Computed values

## orthorhombic Au1 Ni5 Pd2 (Cmmm)
vdW-DF-cx results
remark: doubtful: it includes the strain energy of another functional's geometry
ΔH_mix relative to Ni3Pd (I4/mmm) and Au3Pd (I4/mmm): 61.91 meV atom⁻¹